r²SCAN run on Ti2Pd9Al in P4/mmm, #123, Ga at the Al position (Ga_{Al}), substituted fraction x = 1/4 finished: substitution energy = 0.56 eV
HSE run on VCr4Al in F-43m, #216, W at the Cr position (W_{Cr}), substituted fraction x = 1/16 finished: substitution energy = -0.23 eV
r²SCAN run on Pd5AuAl6 in P2/m, #10 finished: formation energy = -0.80 eV per atom
DFT-LDA run on Ti2In5 in P4/mbm, Hg substituting for In (site 1 of 2), 1 in 20 (remark: doubtful: it includes the strain energy of another functional's geometry) finished: substitution energy = -0.54 eV
MS2 run on V3Cr3W2 in R-3m, #166 (remark: doubtful: it includes the strain energy of another functional's geometry) finished: formation energy = 0.00 eV per atom
r²SCAN+rVV10 run on SrLaTeSe in R3m, (11-20) surface, 11.0 Å film finished: density of states within about 0.2 eV of the Fermi level = 0.514 states/eV per atom
HISS run on Ta2WCu, (110) film, thickness ≈ 9 Å, Ag substituted for the outermost Cu finished: work function = 5.11 eV
HSE run on Pd2Au3CuSn6 in P-3m1, (10-10) surface, 3.6 Å film finished: work function = 4.51 eV
HSE run on TiHf2NbO8 in Cmmm, #65 finished: magnetic moment = 0.08 μB per atom
r²SCAN run on GaAl2As3 in Cmc21, #36, neutral vacancy on the Ga sublattice (V_{Ga}), 72 atoms/cell finished: mean outward shift of the defect site's first shell of neighbours = -0.080 Å, largest shift of a host atom = 0.150 Å
MACE-MPA-0+D3(BJ) (machine-learned potential) run on HfSHBr in R3m, #160 finished: shear modulus (Hill average) = 32.02 GPa, Young's modulus (Hill average) = 82.85 GPa, elastic constant C11 = 206.9 GPa, elastic constant C12 = 82.21 GPa, elastic constant C13 = 9.64 GPa, elastic constant C33 = 80.89 GPa
HSE run on Mg2YGa4 (001) surface in C2/c, #15, film thickness 8.6 Å finished: work function = 3.93 eV